C54 TiSi2 (Fddd), dilute In solute; r2SCAN; E_sol(In_Si): 1.76 eV; ΔH_sol(In on Si site) at saturation: 1.76 eV; volume change per In atom substituting for Si: 11.0 Å³; In_Si–vacancy binding energy: 0.90 eV